Computed values

- monoclinic hafnium dioxide, Li$_\text{i}$-Sr$_\text{Hf}$ pair, charge 0, spin 1/2, about C1 symmetry, nucleus: O with 1 Li at 2.01 Å, 2 Hf at 2.02 to 2.10 Å, 1 O at 2.11 Å and 1 Sr at 2.46 Å, 2.11 Å from the atom with the most spin: HSE06 (remark: this charge is never the stable one) isotropic part of the ¹⁷O hyperfine tensor -58.7 MHz, uniaxial hyperfine constant b of the oxygen-17 nucleus (A∥ = a + 2b) -71.6 MHz, e²qQ/h for ¹⁷O -6.46 MHz, asymmetry of the EFG tensor 0.26, integrated spin magnetization in the atom's Voronoi volume 0.431 electrons, local s-channel spin population (PAW-sphere projection) 0.010 electrons
- breaking of the Sn-O bond in a cluster model of SnO$_2$, Sn(OH)$_3$-OSn(OH)$_3$, on reaction with H$_3$PO$_4$ in the aqueous phase, no extra explicit waters, [etchant] = 1 mol/L, route where the incoming group first coordinates the metal: ωB97M-V/SMD//B3LYP-D4 (remark: this method missed its lab check; the metal has fewer neighbors than in many solids, so may react far more easily than its film; the metal may hold too few waters; ωB97M-V's barriers on metals are below measured ones; forms with a further bridge, which can be much lower, were left out) ΔG‡ component at 25 °C from the electronic energy in vacuum 56.1 kJ mol⁻¹, continuum solvation component of the Gibbs free energy barrier at 25 °C -14.8 kJ mol⁻¹, zero-point component ΔE$_{ZPE}$ of the Gibbs activation energy at 25 °C 1.0 kJ mol⁻¹, ΔH$_{therm}$ contribution to ΔG‡(25 °C) -2.5 kJ mol⁻¹, contribution of the entropy of activation to ΔG‡ at 25 °C (−TΔS‡) 4.8 kJ mol⁻¹
- surface reaction NHN_ads → NH_ads + N_ads on single-crystal Pt(111): rev-vdW-DF2 (remark: not checked against measurements) Δ$_r$E for separately adsorbed species -0.68 eV
- amorphous 1:4:1 indium-gallium-zinc oxide, Ga atom (neighbours O at 1.80, 1.84, 1.88 and 1.90 Å; nearest metal Ga at 2.87 Å; 1.88 Å from the defect) at an O vacancy (charge +2; the missing O was bonded to 2 Ga and 1 Zn; nearest metals Ga at 1.9 Å, Zn at 2.1 Å, Ga at 2.6 Å, Ga at 3.4 Å and Ga at 3.4 Å): LAK ΔSCF on r²SCAN geometries (remark: not checked against measurements; a learned potential made the glass; includes a lasting rearrangement of the glass; without the cell's charged background, about 0.2 eV higher per unit of positive charge) core-electron binding energy shift ΔCEBE of Ga 2p from the Ga mean in the defect-free film 0.36 eV
- BN (F-43m), interstitial Fe, charge -1, 1 unpaired electron, no free-carrier scattering: PBEsol (partly with r²SCAN force constants) + T-matrix and Boltzmann transport (remark: the same calculation in r2SCAN missed its lab check on dopants that give free carriers; the defect's scattering is probably a little low; leaves out scattering by the defect's spin or reorientation; may not be converged in the phonon mesh; from a small supercell, whose images affect the defect strongly; sensitive to a small gap between the defect's levels) defect concentration n$_d$ that lowers κ$_L$ by 10% at 300 K 1.9e+18 cm⁻³, defect concentration n$_d$ that lowers κ$_L$ by 50% at 300 K 2.3e+19 cm⁻³
- InGaZnO$_4$ (amorphous, quench rate = 3 K/ps), Zn atom (bonded to 5 O; 2.26 Å from the defect) at an O vacancy with one H 3.7 Å away (charge -1; as H on metal; the missing O was bonded to 1 In, 1 Ga and 2 Zn; the metals nearest to the vacant site are Ga at 1.2 Å, Ga at 1.7 Å, Ga at 2.8 Å, Zn at 3.0 Å and In at 3.3 Å): HSE06 on r²SCAN geometries (remark: such values missed their lab check; a learned potential made the glass; it may ionize in a larger cell; metals trap two of the electrons, and in HSE06 such forms are almost never as stable as charge +1; the sign means little, as η is near 1) electric quadrupole interaction constant C_Q(⁶⁷Zn) -18.9 MHz
- gallium(III) nitride (GaN), V$_\text{Ga}$-P$_\text{N}$ pair, spin-polarized, total moment 0 μB at charge state -1 and 1 μB at charge state -2: r2SCAN (remark: the same atoms are lower as another defect; this method missed its lab check) transition level ε(1-/2-) measured from the VBM 1.77 eV, transition level ε(1-/2-) measured down from the CBM 0.60 eV
- additional N atom in a-Ta$_4$N, single cell, lowest-energy configuration, local environment Ta (2.14, 2.15, 2.18, 2.20, 2.27, 2.30 Å), no ZPE: RPBE on rescaled r²SCAN geometries (remark: not checked against measurements; a learned potential made the glass) solution energy per atom at the most stable site relative to N$_2$ gas -2.11 eV
- interstitial F diffusion along the (113) twin boundary in C54-type TiSi$_2$, with a the shortest axis and c the longest: r2SCAN (remark: not checked against measurements; some host atoms leave their sites in the lowest form) E$_m$ along [1$\bar{1}$0] 1.56 eV, migration barrier in the plane, perpendicular to [1$\bar{1}$0] 1.80 eV, migration barrier along the easiest direction, referenced to bulk 1.22 eV, migration barrier in the easiest direction minus the bulk's, plus the segregation energy -1.36 eV
- an O vacancy with 2 N in place of 2 O beside it near the interface of monoclinic HfO2(001) on amorphous SiO2, 0.2 Å into the monoclinic HfO2 from interface 1: HSE06 (remark: one site in one model; a metastable level; involves a charge at which two N have bonded as N2 or its anion; the defect moves or rebonds away from this site; a nearby site is lower; a lower state of another sort isn't counted; includes a wider rearrangement of the stack; this method missed its lab check) ε(+5/+4) − E$_{VBM}$ (monoclinic HfO$_2$) 2.49 eV
- Ge(111), with one Br on each top Ge atom, etch step Br2(g) → Br (on a further Br) + Br (on the site's neighbour Br and a further Br), with none of the surface's bonds parted (the first reaction of Br2 near the Ge-Ge back bond of (*Ge)3GeBr), 1.25 nm² cell: transition-state theory on HSE06-D3(BJ)//r²SCAN+rVV10 with a ωB97M-V cluster correction (remark: r2SCAN+rVV10 missed its lab check on barriers; a lower path may exist; another bond may react more easily) log10 of the forward rate per vacant site (s⁻¹) from the gas at a reactant partial pressure of 1 Torr and 25 °C -45.2, log10 of the forward rate per vacant site (s⁻¹) from the gas at a reactant partial pressure of 1 Torr and 250 °C -25.0, log10 of the forward rate per vacant site (s⁻¹) from the gas at a reactant partial pressure of 1 Torr and 600 °C -14.0, log10(k/s⁻¹) for barrier crossing from the adsorbed state at 25 °C -37.7, log10(k/s⁻¹) for barrier crossing from the adsorbed state at 250 °C -16.4
- hydroxylated bixbyite Y2O3(111), with 3.1 bridging OH per nm², C atom (in C5HF6O2; bonded to H and 2 C) of reacted hexafluoroacetylacetone (enol) (split into C5HF6O2 (on Y) and H (on O)), coverage 0.52 per nm²: r²SCAN+rVV10 (remark: other products may be lower) bond distance R(C–H) 1.08 Å, r(C-C) 1.40 Å, height along the surface normal, measured from the adsorbate-free slab's topmost heavy atom 2.6 Å
- glassy Ga$_2$O$_3$, O atom (bonded to 3 Ga; 2.78 Å from the defect) at an O vacancy holding two H (charge 0; as two H on metals; the missing O was bonded to 3 Ga; nearest metals Ga at 1.8 Å, Ga at 1.9 Å, Ga at 2.0 Å, Ga at 2.8 Å and Ga at 3.2 Å): r2SCAN (remark: not checked against measurements; a learned potential made the glass; with the core hole its sign may differ) O 1s binding energy shift without final-state effects, relative to the O average in the defect-free film -0.13 eV, defect-induced initial-state shift in the O 1s binding energy of the same atom -0.01 eV
- transition state 2 of the aqueous H$_3$O⁺ acid hydrolysis cleaving Si-O in Si(OSiH$_3$)F$_2$-OSiH$_3$, a cluster representing SiO$_2$, 2 further explicit waters, etchant at 1 mol/L, associative path; at this point: H transfer: B3LYP-D4/C-PCM Si–O distance to the leaving group 1.613 Å, abs(ν$_{imag}$) 318 cm-1
- gas-phase reaction Re(SiH3)(CO)5 → Re(CO)5 + SiH3: a collision-limit estimate on CCSD(T)//PBE0-D3(BJ) (remark: not checked against measurements) log10 of an upper bound on the high-pressure rate constant in s⁻¹ at 200 °C -13.9, log10 of an upper bound on the high-pressure rate constant in s⁻¹ at 300 °C -8.3, log10 of an upper bound on the high-pressure rate constant in s⁻¹ at 400 °C -4.4
- O-enriched TiN(001)/monoclinic ZrO$_2$(010)/TiN(001) heterostructure (O excess of 5.5 nm⁻²), Ti atom (bonded to 5 N at 1.93 to 2.16 Å and 1 F at 2.45 Å; bonded to the added F; 2.2 Å into the electrode from the electrode's outer plane) at interstitial F (2.4 Å into the electrode from the electrode's outer plane) in a stack: PBEsol ΔSCF on r²SCAN geometries (remark: atoms' shifts narrowly missed their lab check; one small model of the interface; includes a wider rearrangement of the stack; atoms move off their sites) defect-induced shift in the Ti 2p binding energy of the same atom -0.21 eV, initial-state component of the Ti 2p CLS vs. the same atom in the defect-free cell -0.20 eV, final-state relaxation contribution to the Ti 2p BE shift vs. the same atom with no defect -0.01 eV
- surface reaction BI$_3$_ads → BI$_2$_ads + I_ads on single-crystal Mo(321): RPBE//rev-vdW-DF2 (remark: an adsorbate has partly split; the saddle is mainly another motion than the bond's breaking; a reactant or product has no intact minimum; further bonds break past the saddle) forward activation barrier from the adsorbed reactant 0.02 eV
- amorphous Ga-Zn oxide (Ga:Zn = 1:2), O atom (bonded to 2 Ga and 1 Zn; 3.73 Å from the defect) at an O vacancy holding one H (charge -1; as H on metal; the missing O was bonded to 1 Ga and 3 Zn; nearest metals Ga at 1.7 Å, Zn at 1.9 Å, Zn at 2.1 Å, Zn at 2.3 Å and Ga at 3.5 Å): HSE06 on r²SCAN geometries (remark: such values missed their lab check; a learned potential made the glass; metals trap two of the electrons, and in HSE06 such forms are almost never as stable as charge +1) ¹⁷O quadrupole coupling C_Q (eQV_zz/h) 6.15 MHz
- the gas-phase ligand exchange B(CH2CH3)(CH3)2 + Zn(C2H5)2 → B(CH2CH3)2(CH3) + Zn(C2H5)(CH3): PBE0-D3(BJ)//ωB97X-D3(BJ) (remark: not checked against measurements) relative enthalpy ΔH of the singlet TS in step 2 of 2 at 298 K (separated reactants as zero) 3.8 kJ mol⁻¹
- Sr single atom + V_Se(top) in free-standing 1H-MoSe$_2$ monolayer, adsorbed from above: r²SCAN+rVV10 (remark: this method missed its lab check) z (mid-plane of the sheet = 0) 2.72 Å
- monoclinic zirconium oxide, Ta$_\text{Zr}$-Si$_\text{Zr}$ pair, q = +1, point group C1: RPBE at r²SCAN's lattice average distance between the defect Si atom and 3 neighboring O atoms 1.673 Å
- gas-phase proton-transfer reaction Ta(NH$_2$)$_2$Cl$_3$ + NH$_3$ → Ta(NH$_2$)$_3$Cl$_2$ + HCl: ωB97X-D3(BJ) S(products) − S(reactants) at 298 K and 1 bar -6.0 J/(mol K), zero-point vibrational energy contribution to the heat of reaction -8.6 kJ mol⁻¹
- Al(acac)(CH3)2 adsorbed on Al/Cu-terminated η2-CuAl(001) (axes b < c < a), acac: acetylacetonate: detailed balance with unit sticking on r²SCAN+rVV10//rev-vdW-DF2 (remark: the same calculation in rev-vdW-DF2 missed its lab check on binding energies) log10(k$_{des}$/s⁻¹) at 200 °C -4.7, log10(k$_{des}$/s⁻¹) at 300 °C -0.3, log10(k$_{des}$/s⁻¹) at 400 °C 2.7
- H2 adsorbed on Al/Ir-terminated IrAl(110) precovered with 3.9 Al per nm², 1.02 nm² cell: rev-vdW-DF2 net QTAIM charge on the adsorbate -0.03 e, change in work function due to adsorption -0.01 eV, maximum harmonic vibrational wavenumber of the adsorbate 4255 cm-1
- diniobium nitride (Nb$_2$N) (P$\bar{3}$1m), Ir$_\text{i}$: r2SCAN Bader charge on Ir -1.44 e, local magnetic moment on Ir 0 Bohr magnetons, relaxation volume 19.4 Å3, shortest Ir-Nb interatomic distance 2.30 Å, shortest Ir-N interatomic distance 2.38 Å
- amorphous 1:2:1 indium-gallium-zinc oxide, Ga atom (bonded to 4 O and 1 H; to 4 O without the defect; 1.77 Å from the defect) at interstitial H (charge -1; as H on metal; nearest metals Ga at 1.6 Å, Ga at 1.8 Å, Ga at 2.8 Å, In at 3.0 Å and Ga at 3.2 Å): r2SCAN (remark: such values missed their lab check; a learned potential made the glass; usually not the lowest form at this charge) ⁷¹Ga C_Q -17.6 MHz, asymmetry η$_Q$ of the quadrupole coupling tensor 0.40
- 4H-silicon carbide, V$_\text{Si}$-S$_\text{C}$ pair, 4H polytype, charge 0, spin 1, on the hexagonal site of C and the hexagonal site of Si, about Cs symmetry, nucleus: Si with 4 C at 1.83 to 1.91 Å, 1.83 Å from the atom with the most spin, mean of 2 alike, the higher in isotropic coupling's size of 2 such: HSE06 (remark: the isotropic part lacks core polarization) A$_{iso}$(²⁹Si) 13.6 MHz, anisotropic ²⁹Si hyperfine constant b (A∥ = a + 2b) -0.50 MHz
- niobium diboride (NbB$_2$) (P6/mmm), Y$_\text{Nb}$: optB86b-vdW on r²SCAN geometries (remark: not checked against measurements) dissolution energy of Y with elemental bulk Y and Nb as reference states 0.07 eV
- wet hydrolysis step breaking the Si–C bond of Si(OH)$_3$–CH$_2$F, a low-k film cluster model with or without prior plasma exposure, extra explicit H2O: 3, medium: pure water, path: associative, not the lowest found: DLPNO-CCSD(T)/CBS//B3LYP-D4 plus ωB97M-V/SMD solvation (remark: this method missed its lab check) Δ‡G at 25 °C (greatest increase from the reactants or any preceding local minimum) 189.8 kJ mol⁻¹
- aqueous [Co(H2PO4)3(H2O)3]⁻, octahedral, quartet, ligand bound by 3 phosphoryl O, protonated at phosphoryl O ×6; ligand, in any protonation state: phosphate: B3LYP-D4/C-PCM with no outer waters d$_{min}$(Co–Ophosphoryl) 2.053 Å, longest Co–phosphoryl O bond length 2.159 Å, distance from Co to the nearest coordinated water oxygen 2.145 Å, maximum Co–O distance to coordinated water 2.152 Å
- HfZrO4 (Pc), Al on Zr's site next to N on O's site, polar orthorhombic phase, Hf and Zr in alternate (001) planes, charge +1, spin 1/2, on the O site with 1 Hf and 2 Zr at a mean 2.11 Å, about C1 symmetry, nucleus: Hf with 6 O at 2.03 to 2.20 Å and 1 N at 2.34 Å, 2.34 Å from the atom with the most spin: HSE06 integrated spin magnetization in the atom's Voronoi volume -0.008 electrons, p-orbital spin population in the atom's PAW sphere -0.001 electrons, integrated d spin density inside the atomic PAW sphere -0.008 electrons
- amorphous 3:2:1 indium-gallium-zinc oxide, O atom (bonded to 3 In and 1 Ga; 3.71 Å from the defect) at an O vacancy holding one H (charge -1; as H on metal; the missing O was bonded to 1 In, 2 Ga and 1 Zn; nearest metals Ga at 1.8 Å, In at 1.9 Å, Ga at 2.3 Å, Zn at 2.3 Å and Ga at 3.5 Å): LAK on r²SCAN geometries (remark: such values missed their lab check; a learned potential made the glass; metals trap two of the electrons, and in HSE06 such forms are almost never as stable as charge +1; the sign means little, as η is near 1) ¹⁷O quadrupole coupling C_Q (eQV_zz/h) 1.42 MHz